Computed values

With DFT-r2SCAN, we obtain for Mn3FeBeB3 (Pm) a net moment of 1.1 μB/atom.
With DFT-PBE, we obtain for wolframite NiWO4 a net moment of 0.0 μB/atom.
With DFT-r2SCAN, we obtain for TaIr3B (Pm-3m) a net moment of 0.0 μB/atom.
Calculations on CuAl2Cr3Se8 (R3m) with DFT-r2SCAN yield a net moment of 0.0 μB/atom.